Relaxed structures from a DFT study of As on Si's site next to interstitial N in SiC (P63mc)

They can include metastable forms and reference structures, such as a clean host or a free molecule. Learned potentials proposed many of the starting structures, and made any amorphous part.

A periodic cell (AsC200NSi199, charge +2), relaxed in HSE06:
401
Lattice="15.3642 0 0 -7.6821 13.3058 0 0 0 20.1129" pbc="T T T"
Si 3.073 0 -0.001
Si 6.146 0.002 0
Si 9.218 0.001 0
Si 12.291 0 0
Si 4.61 2.663 0
Si 7.681 2.663 0.002
Si 10.753 2.663 0
Si 6.146 5.324 0
Si 9.218 5.324 0
Si 7.682 7.984 -0.001
Si -6.146 10.643 0.001
Si 6.146 10.643 0.001
Si -7.682 13.304 -0.001
C 0 0.001 1.885
C 3.072 0.003 1.885
C 6.145 0.005 1.886
C 9.219 0.005 1.886
C 12.292 0.003 1.886
C -1.536 2.664 1.882
C 1.536 2.664 1.882
C 4.609 2.666 1.885
C 7.682 2.665 1.888
C 10.755 2.666 1.886
C -3.075 5.328 1.88
C 0 5.331 1.878
C 3.075 5.328 1.88
C 6.145 5.326 1.886
C 9.218 5.326 1.886
C -4.61 7.988 1.883
C -1.541 7.994 1.872
C 1.541 7.994 1.872
C 4.61 7.987 1.883
C 7.682 7.986 1.886
C -6.146 10.647 1.887
C 6.146 10.647 1.887
C -3.075 10.651 1.882
C 0 10.652 1.88
C 3.075 10.65 1.883
Si 0 1.776 2.502
Si 3.075 1.777 2.506
Si 6.145 1.779 2.513
Si 9.218 1.779 2.513
Si 12.29 1.778 2.505
Si -1.539 4.441 2.496
Si 1.54 4.441 2.496
Si 4.61 4.44 2.51
Si 7.682 4.44 2.512
Si 10.754 4.44 2.509
Si -3.073 7.103 2.504
Si 0 7.118 2.483
Si 3.073 7.102 2.505
Si 6.145 7.1 2.511
Si 9.218 7.101 2.511
Si -4.609 9.762 2.51
Si -1.538 9.768 2.503
Si 1.537 9.768 2.503
Si 4.609 9.761 2.51
Si 7.682 9.76 2.512
Si -6.145 12.42 2.511
Si -3.073 12.424 2.51
Si -0.001 12.426 2.51
Si 3.072 12.424 2.509
Si 6.146 12.42 2.51
C 0.001 1.776 4.399
C 3.075 1.779 4.401
C 6.144 1.783 4.408
C 9.22 1.783 4.408
C 12.29 1.779 4.403
C -1.536 4.445 4.391
C 1.536 4.445 4.39
C 4.608 4.442 4.406
C 7.682 4.442 4.407
C 10.756 4.442 4.405
C -3.071 7.105 4.401
C 0 7.139 4.364
C 3.071 7.104 4.402
C 6.145 7.101 4.405
C 9.219 7.101 4.405
C -4.608 9.763 4.404
C -1.538 9.777 4.395
C 1.538 9.776 4.395
C 4.608 9.763 4.404
C 7.682 9.761 4.406
C -6.145 12.422 4.407
C -3.074 12.429 4.403
C 0 12.431 4.403
C 3.073 12.428 4.403
C 6.146 12.422 4.407
Si 0.001 5.376 4.94
Si 0.001 -0.001 5.017
Si 3.074 0.005 5.02
Si 6.145 0.009 5.023
Si 9.218 0.009 5.022
Si 12.29 0.003 5.016
Si -1.539 2.664 4.992
Si 1.542 2.664 4.994
Si 4.609 2.669 5.025
Si 7.681 2.669 5.024
Si 10.754 2.669 5.02
Si -3.073 5.332 5.012
Si 3.073 5.33 5.017
Si 6.145 5.328 5.023
Si 9.217 5.329 5.022
Si -4.61 7.99 5.02
Si -1.538 8.008 5.005
Si 1.538 8.008 5.005
Si 4.609 7.989 5.021
Si 7.682 7.986 5.023
Si -6.145 10.646 5.022
Si 6.145 10.645 5.022
Si -3.074 10.656 5.018
Si 0 10.659 5.017
Si 3.073 10.655 5.017
C 0 5.43 6.802
C 3.07 0.01 6.911
C 6.144 0.011 6.912
C 9.22 0.011 6.912
C 12.293 0.007 6.91
C -1.519 2.674 6.911
C 1.525 2.673 6.902
C 4.6 2.669 6.919
C 7.682 2.668 6.915
C 10.765 2.669 6.918
C -3.069 5.331 6.912
C 3.068 5.328 6.915
C 6.144 5.326 6.913
C 9.22 5.326 6.913
C -4.607 7.988 6.911
C -1.54 8.019 6.894
C 1.54 8.019 6.894
C 4.607 7.987 6.911
C 7.682 7.984 6.912
C -6.144 10.645 6.913
C 6.145 10.645 6.913
C -3.075 10.661 6.907
C 0 10.664 6.906
C 3.074 10.66 6.906
C -7.68 13.303 6.918
Si 0.01 3.668 7.288
Si 1.536 0.884 7.53
Si 4.609 0.893 7.539
Si 7.681 0.894 7.539
Si 10.754 0.891 7.536
Si 13.832 0.878 7.507
Si 3.062 3.554 7.543
Si 6.143 3.553 7.539
Si 9.218 3.554 7.537
Si 12.303 3.558 7.514
Si 4.61 6.214 7.539
Si 7.681 6.211 7.54
Si 10.752 6.216 7.535
Si -1.547 6.259 7.501
Si 1.55 6.257 7.503
Si -3.078 8.891 7.531
Si 0.001 8.896 7.529
Si 3.078 8.889 7.531
Si 6.146 8.867 7.539
Si 9.218 8.869 7.538
Si -4.61 11.535 7.536
Si -1.538 11.544 7.537
Si 1.537 11.543 7.537
Si 4.609 11.53 7.534
Si 7.683 11.519 7.537
N 0.02 4.121 8.993
C 1.558 0.798 9.434
C 13.802 0.76 9.429
C 4.609 0.884 9.437
C 7.683 0.89 9.435
C 10.758 0.884 9.437
C 6.145 3.548 9.435
C 9.22 3.549 9.434
C 12.293 3.553 9.437
C 4.602 6.2 9.432
C 7.683 6.203 9.434
C 10.761 6.201 9.431
C -1.568 6.297 9.408
C 1.572 6.296 9.408
C -3.086 8.891 9.426
C 0.001 8.897 9.427
C 3.086 8.889 9.425
C 6.145 8.855 9.432
C 9.219 8.856 9.432
C -4.605 11.509 9.431
C -1.538 11.539 9.432
C 1.539 11.539 9.432
C 4.603 11.502 9.43
C 7.681 11.497 9.434
C 3.052 3.533 9.45
C 0.049 3.093 9.76
Si 0.003 5.591 10.014
Si 6.15 0.001 10.059
Si 10.717 2.646 10.072
Si 4.627 2.655 10.064
Si 7.679 2.659 10.059
Si 3.064 5.328 10.058
Si 6.145 5.321 10.058
Si 9.217 5.323 10.059
Si -3.062 5.359 10.064
Si -4.608 7.983 10.054
Si 1.556 8.047 10.052
Si 4.608 7.978 10.054
Si 7.682 7.974 10.056
Si -1.553 8.051 10.052
Si -3.069 10.647 10.057
Si 3.067 10.641 10.057
Si 6.141 10.618 10.06
Si 9.226 10.621 10.058
Si -0.001 10.663 10.055
Si 4.555 13.232 10.072
Si 7.705 13.233 10.078
Si -4.571 13.252 10.065
Si 1.527 13.304 10.06
Si 1.724 2.469 10.191
As 13.674 2.48 10.194
C 4.613 2.653 11.95
C 7.682 2.659 11.943
C -3.069 5.317 11.939
C -0.001 5.288 11.874
C 3.069 5.316 11.937
C 6.144 5.318 11.942
C 9.22 5.317 11.942
C -1.536 7.985 11.936
C 1.536 7.984 11.936
C 4.607 7.976 11.939
C 7.682 7.976 11.941
C 10.757 7.977 11.939
C -3.07 10.638 11.943
C 0 10.645 11.942
C 3.069 10.636 11.943
C 6.143 10.633 11.943
C 9.22 10.633 11.943
C -1.535 13.303 11.945
C 1.535 13.302 11.946
C 1.564 2.617 12.025
C 10.753 2.653 11.952
C -4.6 13.29 11.952
C 4.6 13.288 11.954
C 7.682 13.285 11.953
C 13.795 2.611 12.073
Si 0.023 1.722 12.635
Si 3.116 1.741 12.627
Si 12.231 1.728 12.648
Si 6.153 1.768 12.581
Si 9.206 1.767 12.583
Si -1.546 4.449 12.584
Si 1.55 4.426 12.571
Si 4.613 4.431 12.577
Si 7.681 4.433 12.576
Si 10.748 4.432 12.58
Si -3.073 7.101 12.574
Si 0.001 7.101 12.561
Si 3.073 7.095 12.572
Si 6.145 7.091 12.574
Si 9.218 7.092 12.574
Si -4.605 9.75 12.575
Si 4.605 9.747 12.576
Si 7.682 9.746 12.576
Si -1.533 9.759 12.578
Si 1.532 9.757 12.578
Si -6.134 12.396 12.586
Si -3.062 12.405 12.583
Si -0.002 12.415 12.578
Si 3.058 12.4 12.586
Si 6.138 12.395 12.588
C -0.001 7.082 14.447
C -0.001 1.759 14.494
C 3.085 1.76 14.495
C 6.148 1.77 14.468
C 9.216 1.77 14.469
C 12.276 1.758 14.504
C -1.533 4.426 14.46
C 1.532 4.428 14.456
C 4.608 4.429 14.464
C 7.682 4.432 14.464
C 10.756 4.429 14.466
C -3.072 7.09 14.46
C 3.072 7.09 14.459
C 6.145 7.092 14.462
C 9.219 7.092 14.462
C -4.608 9.752 14.463
C -1.535 9.752 14.464
C 1.534 9.752 14.464
C 4.607 9.751 14.464
C 7.682 9.752 14.464
C -6.144 12.411 14.471
C -3.069 12.411 14.469
C 0 12.415 14.466
C 3.068 12.41 14.471
C 6.143 12.411 14.472
Si 1.543 2.655 15.1
Si 4.619 2.659 15.101
Si 7.68 2.66 15.093
Si 10.741 2.659 15.107
Si 13.822 2.652 15.104
Si 0.003 5.316 15.09
Si 3.074 5.319 15.086
Si 6.146 5.32 15.088
Si 9.216 5.32 15.089
Si 12.288 5.32 15.089
Si -1.537 7.978 15.083
Si 1.537 7.977 15.082
Si 4.609 7.978 15.086
Si 7.681 7.978 15.088
Si 10.754 7.979 15.087
Si -3.071 10.637 15.09
Si 0 10.641 15.09
Si 3.07 10.635 15.091
Si 6.144 10.633 15.092
Si 9.219 10.634 15.092
Si -4.604 13.29 15.104
Si -1.535 13.302 15.093
Si 1.533 13.301 15.094
Si 4.603 13.286 15.11
Si 7.682 13.286 15.106
C 1.537 2.659 16.976
C 4.612 2.66 16.979
C 7.682 2.66 16.975
C 10.751 2.66 16.982
C 13.826 2.658 16.978
C 0 5.319 16.968
C 3.072 5.319 16.968
C 6.145 5.32 16.971
C 9.218 5.32 16.971
C 12.292 5.319 16.969
C -1.535 7.979 16.965
C 1.534 7.979 16.964
C 4.608 7.98 16.968
C 7.682 7.98 16.97
C 10.755 7.98 16.969
C -3.073 10.641 16.971
C 0 10.643 16.971
C 3.072 10.641 16.972
C 6.145 10.64 16.974
C 9.219 10.64 16.973
C -4.609 13.299 16.981
C -1.536 13.304 16.974
C 1.535 13.304 16.975
C 4.608 13.298 16.984
C 7.682 13.299 16.981
Si 1.537 0.882 17.606
Si 4.611 0.885 17.606
Si 7.681 0.886 17.605
Si 10.752 0.884 17.608
Si 13.827 0.881 17.608
Si 0 3.546 17.603
Si 3.075 3.547 17.604
Si 6.147 3.548 17.606
Si 9.215 3.548 17.608
Si 12.288 3.547 17.606
Si -1.537 6.208 17.598
Si 1.537 6.208 17.597
Si 4.61 6.207 17.599
Si 7.681 6.208 17.601
Si 10.754 6.208 17.6
Si -3.073 8.868 17.597
Si 0 8.869 17.596
Si 3.073 8.867 17.597
Si 6.145 8.866 17.601
Si 9.218 8.866 17.601
Si -4.609 11.526 17.605
Si -1.537 11.53 17.602
Si 1.536 11.53 17.602
Si 4.609 11.524 17.607
Si 7.682 11.524 17.606
C 1.536 0.887 19.493
C 4.609 0.888 19.494
C 7.682 0.889 19.494
C 10.755 0.888 19.496
C 13.828 0.887 19.494
C 0 3.549 19.491
C 3.073 3.55 19.492
C 6.146 3.55 19.494
C 9.217 3.55 19.496
C 12.291 3.55 19.493
C -1.537 6.211 19.486
C 1.537 6.211 19.486
C 4.61 6.21 19.489
C 7.682 6.21 19.491
C 10.754 6.21 19.489
C -3.075 8.872 19.486
C 0 8.872 19.485
C 3.074 8.872 19.486
C 6.146 8.87 19.491
C 9.218 8.87 19.491
C -4.611 11.531 19.493
C -1.537 11.534 19.491
C 1.537 11.533 19.491
C 4.61 11.531 19.494
C 7.682 11.53 19.494
Si -1.537 2.662 20.109
Si 1.537 2.662 20.109
Si -3.074 5.325 20.108
Si 0 5.326 20.105
Si 3.074 5.325 20.107
Si -4.61 7.985 20.109
Si -1.539 7.988 20.102
Si 1.539 7.988 20.102
Si 4.609 7.984 20.109
Si -3.074 10.646 20.11
Si 0 10.647 20.108
Si 3.073 10.645 20.11

A periodic cell (AsC200NSi199, charge +1, net moment 1 μB), relaxed in HSE06:
401
Lattice="15.3642 0 0 -7.6821 13.3058 0 0 0 20.1129" pbc="T T T"
Si 0 -0.001 0.001
Si 3.072 0.001 0.001
Si 6.145 0.002 0.001
Si 9.218 0.002 0.001
Si 12.292 0 0.001
Si 4.609 2.663 0.001
Si 7.682 2.663 0.004
Si 10.754 2.663 0.001
Si 6.145 5.324 0
Si 9.218 5.325 0
Si 7.682 7.984 0
Si -6.146 10.644 0.002
Si 6.146 10.644 0.002
C 0 0.003 1.887
C 3.071 0.005 1.887
C 6.145 0.007 1.887
C 9.219 0.007 1.887
C 12.293 0.005 1.887
C -1.536 2.666 1.882
C 1.536 2.666 1.882
C 4.608 2.667 1.886
C 7.682 2.666 1.889
C 10.755 2.667 1.887
C -3.075 5.329 1.879
C 0 5.333 1.876
C 3.074 5.329 1.879
C 6.145 5.327 1.886
C 9.218 5.327 1.886
C -4.61 7.989 1.883
C -1.542 7.996 1.869
C 1.542 7.996 1.869
C 4.61 7.989 1.883
C 7.682 7.987 1.886
C -6.147 10.648 1.888
C 6.146 10.648 1.888
C -3.076 10.652 1.882
C 0 10.654 1.879
C 3.075 10.652 1.882
Si 0 1.778 2.508
Si 3.073 1.78 2.511
Si 6.144 1.781 2.516
Si 9.218 1.781 2.515
Si 12.291 1.78 2.509
Si -1.539 4.443 2.498
Si 1.539 4.443 2.499
Si 4.608 4.441 2.513
Si 7.682 4.441 2.514
Si 10.755 4.442 2.511
Si -3.072 7.104 2.505
Si 0 7.122 2.48
Si 3.072 7.104 2.506
Si 6.145 7.101 2.513
Si 9.219 7.102 2.513
Si -4.609 9.763 2.512
Si -1.538 9.77 2.503
Si 1.537 9.769 2.503
Si 4.609 9.762 2.512
Si 7.682 9.761 2.515
Si -6.146 12.423 2.514
Si -3.074 12.426 2.512
Si -0.001 12.427 2.511
Si 3.073 12.425 2.511
Si 6.146 12.422 2.514
C 0 1.779 4.402
C 3.072 1.783 4.404
C 6.143 1.785 4.41
C 9.22 1.785 4.409
C 12.292 1.782 4.404
C -1.535 4.448 4.389
C 1.535 4.448 4.388
C 4.607 4.444 4.406
C 7.682 4.443 4.407
C 10.757 4.444 4.406
C -3.07 7.108 4.4
C 0 7.148 4.354
C 3.07 7.106 4.401
C 6.144 7.103 4.406
C 9.219 7.103 4.406
C -4.609 9.765 4.405
C -1.539 9.781 4.394
C 1.538 9.78 4.393
C 4.608 9.765 4.405
C 7.682 9.762 4.408
C -6.146 12.424 4.409
C -3.075 12.432 4.404
C -0.001 12.434 4.404
C 3.074 12.431 4.403
C 6.147 12.424 4.409
Si 0.001 5.385 4.941
Si 0.001 0.004 5.026
Si 3.072 0.009 5.027
Si 6.144 0.011 5.026
Si 9.219 0.011 5.024
Si 12.291 0.007 5.022
Si -1.536 2.669 5.005
Si 1.538 2.67 5.009
Si 4.605 2.671 5.03
Si 7.681 2.67 5.027
Si 10.756 2.671 5.025
Si -3.071 5.333 5.015
Si 3.07 5.331 5.021
Si 6.144 5.329 5.026
Si 9.218 5.33 5.025
Si -4.608 7.991 5.023
Si -1.536 8.011 5.005
Si 1.537 8.01 5.005
Si 4.608 7.99 5.023
Si 7.682 7.988 5.025
Si -6.145 10.649 5.026
Si 6.145 10.648 5.026
Si -3.074 10.659 5.02
Si 0 10.662 5.018
Si 3.073 10.658 5.019
C 0 5.448 6.782
C 0.002 0 6.923
C 3.068 0.012 6.914
C 6.143 0.013 6.913
C 9.22 0.013 6.913
C 12.295 0.009 6.912
C -1.519 2.678 6.913
C 1.518 2.679 6.908
C 4.597 2.671 6.922
C 7.681 2.669 6.916
C 10.765 2.671 6.919
C -3.068 5.333 6.912
C 3.066 5.33 6.914
C 6.143 5.327 6.914
C 9.22 5.327 6.914
C -4.607 7.99 6.911
C -1.541 8.026 6.891
C 1.54 8.025 6.891
C 4.607 7.989 6.912
C 7.682 7.985 6.913
C -6.145 10.646 6.915
C 6.145 10.646 6.915
C -3.075 10.664 6.907
C 0 10.667 6.906
C 3.074 10.662 6.906
Si 0.005 3.694 7.335
Si 1.533 0.893 7.55
Si 4.606 0.894 7.544
Si 7.681 0.895 7.541
Si 10.757 0.892 7.54
Si 13.834 0.886 7.523
Si 6.139 3.553 7.543
Si 9.219 3.554 7.54
Si 12.309 3.559 7.521
Si 4.606 6.213 7.54
Si 7.681 6.211 7.541
Si 10.755 6.216 7.537
Si -1.541 6.261 7.502
Si 1.543 6.26 7.504
Si -3.077 8.894 7.532
Si 0 8.898 7.529
Si 3.077 8.891 7.532
Si 6.145 8.868 7.54
Si 9.218 8.87 7.54
Si -4.61 11.538 7.541
Si -1.538 11.546 7.539
Si 1.537 11.545 7.538
Si 4.609 11.533 7.537
Si 7.683 11.523 7.542
Si 3.051 3.555 7.551
N -0.003 4.166 8.968
C 13.787 0.743 9.438
C 1.578 0.776 9.447
C 4.61 0.881 9.44
C 7.683 0.89 9.436
C 10.757 0.881 9.439
C 6.14 3.545 9.437
C 9.22 3.547 9.436
C 12.295 3.548 9.44
C 4.601 6.198 9.433
C 7.682 6.2 9.434
C 10.761 6.199 9.431
C -1.573 6.315 9.406
C 1.576 6.312 9.407
C -3.087 8.894 9.426
C 0.001 8.901 9.427
C 3.087 8.892 9.426
C 6.145 8.853 9.433
C 9.219 8.853 9.433
C -4.6 11.5 9.434
C -1.538 11.54 9.434
C 1.539 11.54 9.433
C 4.6 11.496 9.432
C 7.681 11.492 9.436
C 3.04 3.528 9.454
C 0.029 3.054 9.726
Si 0.004 5.559 9.977
Si 1.556 8.045 10.05
Si 6.149 0.002 10.06
Si 9.211 0 10.06
Si 10.727 2.647 10.07
Si 4.611 2.655 10.065
Si 7.677 2.659 10.059
Si 3.053 5.326 10.051
Si 6.141 5.319 10.057
Si 9.219 5.321 10.058
Si -3.052 5.357 10.057
Si -4.606 7.981 10.052
Si -1.554 8.05 10.05
Si 4.605 7.976 10.052
Si 7.682 7.972 10.056
Si -3.068 10.644 10.057
Si 3.066 10.639 10.057
Si 6.14 10.617 10.059
Si 9.227 10.619 10.058
Si 0 10.663 10.055
Si -4.572 13.245 10.068
Si 4.557 13.227 10.074
Si 7.707 13.235 10.074
Si 1.669 2.471 10.178
As 13.709 2.48 10.176
C 7.682 2.658 11.944
C -3.067 5.315 11.936
C 0.001 5.287 11.861
C 3.068 5.314 11.935
C 6.144 5.315 11.942
C 9.221 5.315 11.942
C -1.535 7.985 11.936
C 1.536 7.984 11.936
C 4.606 7.974 11.939
C 7.682 7.974 11.942
C 10.758 7.975 11.939
C -3.067 10.635 11.945
C 0.001 10.644 11.943
C 3.068 10.634 11.944
C 6.143 10.63 11.944
C 9.221 10.63 11.944
C -1.534 13.301 11.947
C 1.535 13.301 11.947
C 1.577 2.603 12.027
C 4.613 2.65 11.952
C 10.753 2.65 11.953
C -4.595 13.282 11.957
C 4.596 13.283 11.958
C 7.683 13.282 11.954
C 13.788 2.601 12.066
Si 0.025 1.726 12.626
Si 3.112 1.738 12.626
Si 12.237 1.727 12.643
Si 6.151 1.768 12.579
Si 9.208 1.767 12.581
Si -1.538 4.438 12.569
Si 1.545 4.414 12.556
Si 4.609 4.428 12.573
Si 7.681 4.431 12.574
Si 10.753 4.43 12.576
Si -3.069 7.096 12.57
Si 0.002 7.088 12.551
Si 3.07 7.09 12.568
Si 6.144 7.089 12.571
Si 9.219 7.09 12.572
Si -4.604 9.748 12.574
Si 4.604 9.745 12.574
Si 7.683 9.745 12.575
Si -1.531 9.755 12.577
Si 1.532 9.753 12.577
Si -6.133 12.397 12.584
Si -3.061 12.402 12.584
Si -0.001 12.414 12.578
Si 3.059 12.399 12.586
Si 6.139 12.395 12.585
C 0 7.079 14.444
C 0 1.756 14.492
C 3.089 1.756 14.499
C 6.149 1.768 14.469
C 9.216 1.769 14.47
C 12.274 1.755 14.505
C -1.532 4.424 14.454
C 1.532 4.424 14.451
C 4.608 4.427 14.464
C 7.682 4.43 14.464
C 10.757 4.427 14.464
C -3.071 7.088 14.458
C 3.072 7.088 14.458
C 6.145 7.09 14.462
C 9.22 7.09 14.462
C -4.607 9.75 14.464
C 1.534 9.75 14.465
C 4.607 9.75 14.464
C -1.533 9.75 14.465
C 7.682 9.75 14.465
C -6.143 12.409 14.473
C -3.067 12.408 14.472
C 0 12.413 14.467
C 3.068 12.408 14.473
C 6.143 12.409 14.473
Si 13.824 2.65 15.098
Si 1.544 2.652 15.094
Si 4.618 2.656 15.101
Si 7.681 2.658 15.092
Si 10.743 2.657 15.105
Si 0.003 5.312 15.083
Si 3.071 5.315 15.081
Si 6.145 5.317 15.086
Si 9.218 5.318 15.087
Si 12.292 5.317 15.084
Si -1.534 7.975 15.079
Si 1.536 7.974 15.078
Si 4.608 7.976 15.084
Si 7.682 7.976 15.086
Si 10.755 7.977 15.085
Si -3.07 10.635 15.09
Si 0 10.64 15.089
Si 3.07 10.634 15.09
Si 6.144 10.632 15.09
Si 9.22 10.633 15.09
Si -4.602 13.289 15.104
Si -1.534 13.3 15.093
Si 1.533 13.3 15.094
Si 4.603 13.286 15.108
Si 7.683 13.286 15.103
C 1.538 2.657 16.975
C 4.613 2.66 16.98
C 7.682 2.66 16.975
C 10.751 2.66 16.982
C 13.826 2.657 16.976
C -3.072 5.317 16.967
C 0 5.317 16.965
C 3.072 5.317 16.966
C 6.146 5.319 16.971
C 9.219 5.319 16.971
C -1.535 7.978 16.963
C 1.535 7.978 16.963
C 4.609 7.979 16.968
C 7.682 7.979 16.97
C 10.756 7.979 16.968
C -3.072 10.64 16.972
C 0 10.643 16.971
C 3.072 10.64 16.972
C 6.145 10.639 16.974
C 9.219 10.639 16.974
C -4.608 13.298 16.982
C -1.536 13.304 16.975
C 1.536 13.304 16.976
C 4.608 13.297 16.984
C 7.682 13.298 16.981
Si 1.538 0.882 17.605
Si 4.611 0.884 17.606
Si 7.682 0.886 17.605
Si 10.753 0.884 17.608
Si 13.827 0.881 17.606
Si 0.001 3.545 17.601
Si 3.075 3.546 17.603
Si 6.147 3.548 17.606
Si 9.216 3.548 17.607
Si 12.29 3.546 17.604
Si -1.536 6.207 17.595
Si 1.537 6.206 17.595
Si 4.609 6.206 17.597
Si 7.682 6.207 17.6
Si 10.755 6.207 17.598
Si -3.073 8.867 17.596
Si 0 8.868 17.595
Si 3.073 8.866 17.596
Si 6.145 8.865 17.601
Si 9.219 8.865 17.601
Si -4.609 11.525 17.606
Si -1.537 11.529 17.602
Si 1.536 11.529 17.602
Si 4.609 11.524 17.607
Si 7.682 11.524 17.606
C 1.536 0.887 19.493
C 4.609 0.888 19.495
C 7.682 0.889 19.495
C 10.755 0.888 19.496
C 13.828 0.887 19.494
C 0 3.55 19.489
C 3.073 3.55 19.492
C 6.146 3.55 19.495
C 12.291 3.55 19.492
C 9.217 3.55 19.496
C -1.537 6.211 19.484
C 1.537 6.211 19.484
C 4.61 6.21 19.488
C 7.682 6.21 19.491
C 10.754 6.21 19.488
C -3.075 8.873 19.484
C 0 8.873 19.484
C 3.075 8.872 19.485
C 6.146 8.87 19.491
C 9.218 8.87 19.491
C -4.611 11.531 19.494
C -1.537 11.534 19.491
C 1.537 11.534 19.491
C 4.611 11.531 19.495
C 7.682 11.53 19.495
Si -1.536 2.662 20.11
Si 1.537 2.662 20.11
Si -3.074 5.326 20.108
Si 0 5.326 20.104
Si 3.074 5.325 20.108
Si -4.61 7.985 20.109
Si -1.539 7.988 20.101
Si 1.539 7.988 20.101
Si 4.609 7.985 20.11
Si -3.074 10.646 20.11
Si 0 10.648 20.108
Si 3.074 10.646 20.11
